{"formula": "InGaSbAs", "sg": "P3m1", "case": "(11-20) surface, 4.2 Å film", "xc": "LDA", "electron affinity (EA) [eV]": 4.07}
{"formula": "PbSnO2", "sg": "P4/nmm", "case": "ultrathin sheet, 4 monolayers", "xc": "LDA", "cleavage energy E_cl [J/m^2]": 0.34}
{"formula": "2H-MoS2", "case": "Fe-for-Mo substitution, 1 of 8 replaced", "xc": "PBE+D3(BJ)", "total spin moment m_s of the cell [μ_B]": 2.007, "maximum spin magnetic moment on a single atom [μ_B]": 1.754}
{"formula": "Mg3ZnSn2O8", "sg": "R-3m", "xc": "rigid-ion Morse (force field)", "VRH shear modulus G [GPa]": 49.19, "polycrystalline Young's modulus (Hill) [GPa]": 133.1, "highest Gamma-point phonon wavenumber of the calculated cell [1/cm]": 833.0, "ΔH_mix relative to Zn2SnO4 (Fd-3m) and Mg2SnO4 (Fd-3m) [meV/atom]": 0.674, "Poisson's ratio (Voigt–Reuss–Hill average)": 0.353, "polycrystalline longitudinal sound velocity [km/s]": 6.452}